DFT results

| formula | case | functional | remark | result |
|---|---|---|---|---|
| wurtzite GaN with 4.17% Li and 8.33% Ti on the cation sublattice | stress-free, single Ga$_{42}$Ti$_4$Li$_2$N$_{48}$ special quasirandom structure, lowest-barrier path found without constraints for polarization reversal in 48 formula units | DFT (LDA) | not checked against measurements | polarization reversal barrier 93.1 meV per formula unit |
| a-In-Ga-O (cation ratio In:Ga = 2:1) | O atom (of a hydroxyl; neighbours In at 2.13 Å (which has 5 O), In at 2.14 Å (6 O); H at 0.977 Å; 0.98 Å from the defect) at interstitial H (charge +1; as a hydroxyl; nearest metals In at 2.6 Å, In at 2.8 Å, In at 2.8 Å, Ga at 3.3 Å and In at 3.6 Å) | DFT (r2SCAN) | such values missed their lab check; a learned potential made the glass | C_Q (e²qQ/h) of ¹⁷O 7.32 MHz; asymmetry parameter of the nuclear quadrupole interaction 0.56 |
| α-cristobalite SiO2(101) with 4.9 single silanols per nm² | band of the O-H stretch of weakly hydrogen-bonded OH bonded to Si (the lower in wavenumber of 2 such; one mode per cell) at the reacting site after the step O-SiMe3* + ZnEt2 → O-ZnEt* + SiMe3Et (earlier: SiMe3(NMe2) binds at O-H and loses NMe2 as HNMe2), 1.6 nm² cell | DFT-PBEsol | not checked against measurements; the product may have lower forms; rough, from few k-points | I$_{IR}$ per cell (in-plane, x + y) 740 km/mol |
| otherwise bare AlN(10$\bar{1}$0) | reaction Ga(CH3)2* → GaCH3* + CH3* (decomposition of an adsorbed fragment; the group's CH3 moves to a surface Al atom that is three or more bonds from its site, and its Ga atom bonds to a surface N atom that is two bonds from its site) at two bonded surface atoms (Al-H and N-Ga(CH3)2), lateral cell area of 1.23 nm² | rev-vdW-DF2//r²SCAN+rVV10 | not checked against measurements | reaction energy 0.00 eV; best-site reaction energy to the product, among the sites sampled -0.17 eV |